Computed values

According to GGA-PBE, ZnGeN2 (P-6m2, No. 187) has a D_calc of 5.990 g/cc, a mean NN distance of 1.997 Å, a cell length a of 3.458 Å, a c-axis lattice parameter of 4.444 Å and a ⟨dNN⟩ (Ge site, 5-fold coordination) of 2.087 Å. At the GGA-PBE level, TiPbLiH6 (F-43m, No. 216) (under biaxial strain of +2% in the (001) plane) shows a D_calc of 4.146 g/cc, a mean NN distance of 1.933 Å, a shortest Li–X distance (X in the first shell) of 1.862 Å, a longest Li bond length in the first coordination shell of 1.965 Å and a lattice strain perpendicular to the (001) planes of -1.261 %. According to GGA-PBEsol, ZrGeN2 (R-3m, No. 166) has a D_calc of 6.306 g/cc, a mean NN distance of 2.276 Å, a cell length a of 3.231 Å, a c-axis lattice parameter of 16.76 Å and a ⟨dNN⟩ (Ge site, 6-fold coordination) of 2.455 Å. At the GGA-PBEsol level, SnCs2Br4Cl2 (I4/mmm, No. 139) shows a D_calc of 4.229 g/cc, a mean NN distance of 2.822 Å, a cell length a of 7.524 Å, a c-axis lattice parameter of 10.75 Å and a ⟨dNN⟩ (Cs site, 12-fold coordination) of 3.778 Å. According to GGA-PBE, HfSiC2 (P6_3mc, No. 186) (ordering with P3m1 symmetry, 50% of pairs unlike) has a D_calc of 7.224 g/cc and a mean NN distance of 1.976 Å. According to GGA-PBE, cubic TaBiBa2O6 (Fm-3m, No. 225) (under biaxial strain of +0.8% in the (001) plane) has a D_calc of 7.639 g/cc, a mean NN distance of 2.253 Å, a shortest Ta–X distance (X in the first shell) of 1.997 Å, a longest Ta bond length in the first coordination shell of 2.013 Å and a lattice strain perpendicular to the (001) planes of -0.411 %. According to GGA-PBEsol, Rb3Sb2Cl9 (P321, No. 150) has a D_calc of 3.040 g/cc, a mean NN distance of 2.757 Å, a cell length a of 7.527 Å, a c-axis lattice parameter of 9.117 Å and a ⟨dNN⟩ (Rb site, 12-fold coordination) of 3.760 Å. At the GGA-PBE level, Co3O2F4 (Pmn2_1, No. 31) (remark: not the ground state) shows a D_calc of 4.980 g/cc, a mean NN distance of 1.885 Å, a cell length a of 9.326 Å, a unit-cell parameter b of 4.542 Å, a c-axis lattice parameter of 4.484 Å and a ⟨dNN⟩ (Co site, 6-fold coordination) of 1.989 Å. At the DFT-LDA level, Ag2NaPS4 (P-42c, No. 112) shows a D_calc of 3.925 g/cc, a mean NN distance of 2.233 Å, a cell length a of 5.436 Å and a c-axis lattice parameter of 11.40 Å. According to GGA-PBEsol, SrBa3Te4 (Pm-3m, No. 221) (under uniaxial strain of -2% in the [110] direction) has a D_calc of 5.215 g/cc, a mean NN distance of 3.421 Å, a shortest Ba–X distance (X in the first shell) of 3.421 Å, a longest Ba bond length in the first coordination shell of 3.437 Å and a strain averaged over the two transverse directions of 0.628 %. At the GGA-PBEsol level, CuSbTe2O8 (Pm, No. 6) shows a D_calc of 4.860 g/cc, a mean NN distance of 1.902 Å, a cell length a of 4.101 Å, a unit-cell parameter b of 7.057 Å and a c-axis lattice parameter of 6.815 Å. According to GGA-PBEsol, GaCuSi2O6 (C2/c, No. 15) has a D_calc of 3.469 g/cc, a mean NN distance of 1.665 Å, a cell length a of 10.71 Å, a unit-cell parameter b of 11.04 Å, a c-axis lattice parameter of 5.301 Å and a cell angle beta (conventional cell) of 119.3 deg. According to GGA-PBE, Fe4MgCaO8 (R3m, No. 160) has a D_calc of 4.349 g/cc, a mean NN distance of 1.973 Å, a cell length a of 5.967 Å, a c-axis lattice parameter of 15.44 Å and a ⟨dNN⟩ (Mg site, 4-fold coordination) of 1.998 Å. In the lab, AlLuO3 (Pnma) shows a density of 8.4 g/cm³ (298 K, Ce-activated). At the GGA-PBE level, AlLuO3 (R3c, No. 161) shows a D_calc of 8.049 g/cc, a mean NN distance of 1.949 Å, a cell length a of 5.235 Å, a c-axis lattice parameter of 13.04 Å and a ⟨dNN⟩ (Lu site, 6-fold coordination) of 2.262 Å. According to GGA-PBEsol, CuFeSbAs (P3m1, No. 156) has a D_calc of 8.173 g/cc, a mean NN distance of 2.433 Å, a cell length a of 3.799 Å, a c-axis lattice parameter of 5.138 Å and a ⟨dNN⟩ (Fe site, 8-fold coordination) of 2.491 Å. According to GGA-PBEsol, TaPbO3 (Pm-3m, No. 221) has a D_calc of 10.97 g/cc, a mean NN distance of 2.188 Å, a cell length a of 4.042 Å and a ⟨dNN⟩ (Pb site, 12-fold coordination) of 2.858 Å. At the rev-vdW-DF2 level, In3B3N4P2 (P3m1, No. 156) shows a D_calc of 5.079 g/cc, a mean NN distance of 2.032 Å, a cell length a of 2.936 Å, a c-axis lattice parameter of 21.68 Å and an average distance from the In site to its first coordination shell of 2.222 Å. In the lab, Sc (P63/mmc) shows a density of 2.989 g/cm³ (α, 273 K) and a = 3.309, c = 5.268 Å (hexagonal close packed, 298 K, average of several determinations). According to GGA-PBEsol, hcp Sc (P6_3/mmc, No. 194) has a D_calc of 3.155 g/cc, a mean NN distance of 3.169 Å, a cell length a of 3.278 Å, a c-axis lattice parameter of 5.084 Å and a ⟨dNN⟩ (Sc site, 12-fold coordination) of 3.224 Å. According to r²SCAN, Sn5Ge3 (Cm) has a D_calc of 5.548 g/cc, a mean NN distance of 2.677 Å, a cell length a of 16.37 Å, a unit-cell parameter b of 4.396 Å, a c-axis lattice parameter of 7.620 Å and a cell angle beta (conventional cell) of 117.7 deg. At the GGA-PBEsol level, AlYLa2O6 (P4/mmm, No. 123) shows a D_calc of 6.157 g/cc, a mean NN distance of 2.108 Å, a cell length a of 4.093 Å, a c-axis lattice parameter of 7.883 Å and a ⟨dNN⟩ (Y site, 6-fold coordination) of 2.086 Å. At the GGA-PBEsol level, GaIrLi2 (F-43m, No. 216) shows a D_calc of 8.695 g/cc, a mean NN distance of 2.577 Å, a cell length a of 5.950 Å and a ⟨dNN⟩ (Ir site, 8-fold coordination) of 2.577 Å. At the GGA-PBEsol level, V7TaN8 (Fmm2, No. 42) shows a D_calc of 7.763 g/cc, a mean NN distance of 2.044 Å, a cell length a of 5.494 Å, a unit-cell parameter b of 10.63 Å, a c-axis lattice parameter of 9.515 Å and a ⟨dNN⟩ (V site, 6-fold coordination) of 2.064 Å. At the GGA-PBE level, TaZrN2 (P4/mmm, No. 123) shows a D_calc of 10.95 g/cc, a mean NN distance of 2.249 Å, a cell length a of 3.181 Å, a c-axis lattice parameter of 4.497 Å and a ⟨dNN⟩ (Zr site, 6-fold coordination) of 2.249 Å. At the GGA-PBEsol level, Ba2NiWSe6 (Fm-3m) shows a D_calc of 6.890 g/cc, a mean NN distance of 2.642 Å, a cell length a of 9.849 Å and a ⟨dNN⟩ (Se site, 2-fold coordination) of 2.462 Å.